First-principles data

At the r2SCAN meta-GGA level, the Au₆Ba₂Ge₃(101̄0) surface (space group P6̄2m, no. 189) (20.5-Å-thick slab) shows a surface energy γ of 0.6 J m-2.
According to r2SCAN meta-GGA, Ir₂V₆TiZr₃ (space group R3m, no. 160) has an E_f of -0.5 eV/atom.
At the r2SCAN meta-GGA level, bromine-site selenium (SeBr) in PdCs₂I₂Br₄ (space group I4/mmm, no. 139) (on 1 of 16 sublattice sites) shows a calculated maximum gap around the Fermi energy of 0.357 eV and a calculated electronic gap between occupied and empty levels of 0.000 eV.
According to DFT (PBEsol), the SnNi₂Tb₂(100) surface (space group P4/mbm, no. 127) (3.6-Å-thick slab) has a mean distance to the closest neighbouring atom of 2.503 Å, a film thickness (nucleus to nucleus) of 2.648 Å and a minimum nearest-neighbour distance of 2.419 Å.
At the DFT (PBEsol) level, SnCu₂Au (space group Amm2, no. 38) shows an E_f of 0.0 eV/atom.
According to DFT (PBEsol), Co10NiCu (space group P3m1) has a mean density of states in a window of roughly ±0.4 eV centred on E_F of 0.947 states/eV per atom, a spin polarization ratio near the Fermi energy of -49.56 %, a Voigt–Reuss–Hill shear modulus of 113.3 GPa, a VRH-averaged elastic modulus E of 292.8 GPa, a C11 of 401.3 GPa and a C12 of 180.3 GPa.
At the r2SCAN meta-GGA level, a neutral missing aluminum atom (VAl) in AlCuIrMg (space group F4̄3m, no. 216) (supercell size: 32 atoms) shows a mean outward relaxation of the nearest neighbours around the defect of 0.010 Å and a maximum host-atom displacement of 0.051 Å.
According to HSE06 hybrid DFT, Au₂RbCsS₄ (space group P4/m, no. 83) has a ρ of 5.349 g/cm3, a mean distance to the closest neighbouring atom of 2.655 Å, a unit cell dimension a of 8.035 Å, a unit-cell edge length c of 3.560 Å, a mean separation ⟨d⟩ between rubidium and its 14 closest neighbors of 3.676 Å and a mean separation ⟨d⟩ between cesium and its 14 closest neighbors of 3.746 Å.
According to DD-RSH-CAM, rubidium-site strontium (SrRb) in Rb₂AsH (space group Cmcm, no. 63) (on 1 of 16 sublattice sites) (remark: doubtful) has a calculated maximum gap around the Fermi energy of 1.330 eV and a total magnetization of the cell of 1 Bohr magnetons.
According to r2SCAN meta-GGA, Zr substituting for Mg in MgO2 (space group Pa-3) (1 in 8) has a mean dopant-site bond length (CN = 6) of 2.163 Å and a relative change in volume per atom of 4.010 %.
According to HSE06 hybrid DFT, neutral antisite silver on the tellurium sublattice (AgTe) (next to 5 Ag and 1 Bi) in BiAg₃Te₄ (space group C2/m, no. 12) (supercell size: 24 atoms, reference: pure elements) (remark: doubtful: it includes the strain energy of another functional's geometry) has an energy of formation of 0.9 eV.
At the r2SCAN meta-GGA level, the (001) surface of Pt5P2 (space group C2/c) (3.7 Å film) shows a mean distance to the closest neighbouring atom of 2.189 Å, a film thickness (nucleus to nucleus) of 3.135 Å and a minimum nearest-neighbour distance of 2.169 Å.
At the MS1 level, the Sn₂GeSi(110) surface (space group I4̄2d, no. 122) (d_slab = 8.6 Å, hydrogen termination) shows an ionization potential (IP) of 4.7 eV.
According to r2SCAN meta-GGA, sulfur-site nitrogen (NS) (site 2 of 3) in Zn₅HgS₃Se₃ (space group Pmm2, no. 25) (on 1 of 6 sublattice sites) has a unit cell dimension a of 3.873 Å, a lattice constant b of 3.915 Å, a unit-cell edge length c of 16.76 Å, a mean dopant-site bond length (CN = 4) of 1.970 Å and a relative change in volume per atom of -4.189 %.
According to r2SCAN+SOC, Hf4NbC5 (space group C2/m) has a mean density of states in a window of roughly ±0.4 eV centred on E_F of 0.198 states/eV per atom.
At the DFT (PBEsol) level, a neutral missing aluminum atom (VAl) (site 1 of 3) in Al₅Ru₆Ti (space group I4/mmm, no. 139) (supercell size: 24 atoms) shows a mean density of states in a window of roughly ±0.4 eV centred on E_F of 0.860 states/eV per atom.